r2SCAN meta-GGA predicts that TiTa4Nb5 (P4/mmm) has a DOS at the Fermi level of 1.33 per eV per atom. r2SCAN meta-GGA predicts that ZnMg₂Ca₃ (Cmcm, No. 63) has a DOS at the Fermi level of 0.72 per eV per atom. r2SCAN meta-GGA predicts that Pd3Au2Bi2 (C2/m) has a DOS at the Fermi level of 0.31 per eV per atom. r2SCAN meta-GGA predicts that ordered Ba₀.₅Sr₀.₅Pt₄B (P6/mmm, No. 191) has a DOS at the Fermi level of 0.42 per eV per atom.